Calculated properties

Q: What does AFQMC on cohesion (with the RPA's size correction) give for Li4CaSeI4 (P3m1, #156)?
A: The AFQMC cohesive energy is 3.22 eV per atom and the correlation fraction of the cohesive energy (E_coh^corr/E_coh) is 28 %.

Experimentally, BeO (P63mc) has a cohesive energy of 6.12 eV per atom (heats of formation).
Task: estimate the AFQMC on cohesion (with the RPA's size correction) result for zinc-blende BeO.
Answer: AFQMC cohesive energy 6.16 eV per atom and correlation fraction of the cohesive energy (E_coh^corr/E_coh) 24 %

Q: What does AFQMC on cohesion (with the RPA's size correction) give for CdGaAsS (R3m, #160)?
A: The AFQMC cohesive energy is 3.12 eV per atom and the correlation fraction of the cohesive energy (E_coh^corr/E_coh) is 44 %.

Q: What does AFQMC on cohesion (with the RPA's size correction) give for Ba2AlAtO6 (Fm-3m, #225)?
A: The AFQMC cohesive energy is 4.82 eV per atom and the correlation fraction of the cohesive energy (E_coh^corr/E_coh) is 50 %.

Task: estimate the AFQMC on cohesion (with the RPA's size correction) result for B5C2 (Aea2).
Answer: AFQMC cohesive energy 6.55 eV per atom and correlation fraction of the cohesive energy (E_coh^corr/E_coh) 27 %

Q: What does AFQMC on cohesion (with the RPA's size correction) give for CsBiTe2 (R-3m, #166)?
A: The AFQMC cohesive energy is 2.71 eV per atom and the correlation fraction of the cohesive energy (E_coh^corr/E_coh) is 65 %.

Task: estimate the AFQMC on cohesion (with the RPA's size correction) result for Y2ScZrO5N (P-6m2, #187).
Answer: AFQMC cohesive energy 7.17 eV per atom and correlation fraction of the cohesive energy (E_coh^corr/E_coh) 30 %

Task: estimate the AFQMC on cohesion (with the RPA's size correction) result for CuBSeS (Cc, #9).
Answer: AFQMC cohesive energy 4.19 eV per atom and correlation fraction of the cohesive energy (E_coh^corr/E_coh) 45 %

Task: estimate the AFQMC on cohesion (with the RPA's size correction) result for In2AlAs3 (I-4m2, #119).
Answer: AFQMC cohesive energy 3.36 eV per atom and correlation fraction of the cohesive energy (E_coh^corr/E_coh) 47 %

Task: estimate the AFQMC on cohesion (with the RPA's size correction) result for BeCN2 (Pnma, #62).
Answer: AFQMC cohesive energy 5.74 eV per atom and correlation fraction of the cohesive energy (E_coh^corr/E_coh) 35 %

Task: estimate the AFQMC on cohesion (with the RPA's size correction) result for LiBe4P3 (Cmcm, #63).
Answer: AFQMC cohesive energy 3.74 eV per atom and correlation fraction of the cohesive energy (E_coh^corr/E_coh) 36 %

Q: What does AFQMC on cohesion (with the RPA's size correction) give for AuGeP (Cc)?
A: The AFQMC cohesive energy is 3.79 eV per atom and the correlation fraction of the cohesive energy (E_coh^corr/E_coh) is 61 %.

Q: What does AFQMC on cohesion (with the RPA's size correction) give for SiS (C2/c, #15)?
A: The AFQMC cohesive energy is 4.37 eV per atom and the correlation fraction of the cohesive energy (E_coh^corr/E_coh) is 41 %.

In the lab, AlP (F-43m) shows a cohesive energy of 4.26 eV per atom (bulk 3D crystal).
Task: estimate the AFQMC on cohesion (with the RPA's size correction) result for 2H-AlP.
Answer: AFQMC cohesive energy 4.31 eV per atom and correlation fraction of the cohesive energy (E_coh^corr/E_coh) 38 %

Q: What does AFQMC on cohesion (with the RPA's size correction) give for Ag3Cl2F (I4/mmm, #139)?
A: The AFQMC cohesive energy is 2.84 eV per atom and the correlation fraction of the cohesive energy (E_coh^corr/E_coh) is 41 %.

Task: estimate the AFQMC on cohesion (with the RPA's size correction) result for SrZrO3 (Imma, #74).
Answer: AFQMC cohesive energy 6.84 eV per atom and correlation fraction of the cohesive energy (E_coh^corr/E_coh) 32 %

Q: What does AFQMC on cohesion (with the RPA's size correction) give for ordered Cd0.5Zn0.5O (P-4m2, #115)?
A: The AFQMC cohesive energy is 3.40 eV per atom and the correlation fraction of the cohesive energy (E_coh^corr/E_coh) is 46 %.

Q: What does AFQMC on cohesion (with the RPA's size correction) give for Cu2GaBS4 (I-42m, #121)?
A: The AFQMC cohesive energy is 4.13 eV per atom and the correlation fraction of the cohesive energy (E_coh^corr/E_coh) is 45 %.

Task: estimate the AFQMC on cohesion (with the RPA's size correction) result for MgTi(BO3)2 (R-3, #148).
Answer: AFQMC cohesive energy 6.40 eV per atom and correlation fraction of the cohesive energy (E_coh^corr/E_coh) 31 %

Q: What does AFQMC on cohesion (with the RPA's size correction) give for 2H-WSeS (P63mc, #186)?
A: The AFQMC cohesive energy is 5.63 eV per atom and the correlation fraction of the cohesive energy (E_coh^corr/E_coh) is 66 %.

Task: estimate the AFQMC on cohesion (with the RPA's size correction) result for CuAu-ordered CuInS2.
Answer: AFQMC cohesive energy 3.72 eV per atom and correlation fraction of the cohesive energy (E_coh^corr/E_coh) 45 %

Task: estimate the AFQMC on cohesion (with the RPA's size correction) result for ilmenite-type CaSnO3.
Answer: AFQMC cohesive energy 5.21 eV per atom and correlation fraction of the cohesive energy (E_coh^corr/E_coh) 39 %

Q: What does AFQMC on cohesion (with the RPA's size correction) give for AgGaTeI2 (Cm, #8)?
A: The AFQMC cohesive energy is 2.65 eV per atom and the correlation fraction of the cohesive energy (E_coh^corr/E_coh) is 49 %.

Task: estimate the AFQMC on cohesion (with the RPA's size correction) result for BaSrMgWO6 (F-43m, #216).
Answer: AFQMC cohesive energy 6.05 eV per atom and correlation fraction of the cohesive energy (E_coh^corr/E_coh) 40 %